Calculated properties

the BaSrZn2O2S2 (010) surface (space group Amm2) (9.6 Å thick layer) was studied in HSEsol, where its IP equals 5.33 eV. the rhombohedral YOF (0001) surface (18.8 Å thick layer) was studied in DFT-PBEsol, where its IP equals 6.41 eV. Within DFT-PBEsol, an isolated sheet of GeBiSbTe4 is found to have an IP of 5.14 eV. Within DFT (LDA), an isolated sheet of CrPS4 (space group C2/m) (1 ML) is found to have an IP of 5.63 eV. the ordered Hf0.5Ti0.5O2 (010) surface (space group P21/m) (5.8 Å thick layer) was studied in DFT-PBEsol, where its IP equals 7.60 eV. Within DFT-PBE, the CaMgSi (001) surface (space group Pnma) (8.2 Å thick layer) is found to have an IP of 2.70 eV. the LuScNi2Sb2 (11-20) surface (space group R3m) (8.6 Å thick layer) was studied in DFT-PBE, where its IP equals 3.64 eV. Within optB88-vdW, a (110)-oriented film of SrF2 (~8 Å thick) is found to have an IP of 6.76 eV. The (11-20) surface of Zn2AsBr (space group R3m) (8.1 Å film) was studied in PBE+D3, where its IP equals 5.23 eV. Within revPBE+D3, the CdZnSeTe (11-20) surface (space group R3m) (10.9 Å thick layer) is found to have an IP of 5.31 eV. A sheet of HfS2 was studied in DFT-PBE, where its IP equals 6.40 eV. Within DFT-PBEsol, the (101) surface of BaFe2P2 (space group I4/mmm) (3.6 Å film) (remark: doubtful) is found to have an IP of 4.29 eV. The (11-20) surface of Cd2ZnS3 (space group P3m1) (4.1 Å film) was studied in HSE06+D3(BJ), where its IP equals 6.71 eV. An isolated sheet of MoSSe (space group P63mc) (1 ML) was studied in DFT (LDA) (remark: doubtful), where its IP equals 5.36 eV. Within PBE0@PBE, the (11-20) surface of InAlSb2 (space group P3m1) (4.5 Å film) is found to have an IP of 5.89 eV. Within PBE0@PBE, the Si2N2O (110) surface (space group Cmc21) (4.7 Å thick layer) is found to have an IP of 8.13 eV.